At the GW (G₀W₀@PBE) level, Sc6TeO12 (R-3) shows an onset of the high-absorption region (α ≥ 10/μm) of 6.668 eV, a 589 nm reflectivity of 10.89 %, a real part of the complex refractive index at 589 nm of 1.985, an optical constant k at λ = 589 nm of 0.000, a real part of the complex refractive index at 193 nm of 2.518 and an optical constant k at λ = 193 nm of 0.126.
At the HSE06 level, KBa2O6Br (R-3, No. 148) (lattice fixed to that of KBa2O6I) shows an onset of the high-absorption region (α ≥ 10/μm) of 4.907 eV, a 589 nm reflectivity of 8.756 %, a real part of the complex refractive index at 589 nm of 1.841, an optical constant k at λ = 589 nm of 0.000, a real part of the complex refractive index at 193 nm of 2.106 and an optical constant k at λ = 193 nm of 0.008.